DFT results

HfTaSn2S8 in C2/m, No. 12, antimony at the tin position, on 1 of 4 sublattice sites by rVV10 -> density of states N(E) averaged over approximately EF ± 0.4 eV 0.331 states/eV per atom
Mg5Au3 in P63/mcm, No. 193 by HSE12 (remark: doubtful) -> density of states N(E) averaged over approximately EF ± 0.4 eV 0.275 states/eV per atom
TiMo7N8 in P-6m2, No. 187, carbon at the nitrogen position (site 4 of 4), 12.5% C-doped by HSEsol -> density of states N(E) averaged over approximately EF ± 0.4 eV 0.355 states/eV per atom
SrAg2Si2 in I4/mmm, No. 139, copper at the silver position, 25% Cu-doped by TPSS -> density of states N(E) averaged over approximately EF ± 0.4 eV 0.322 states/eV per atom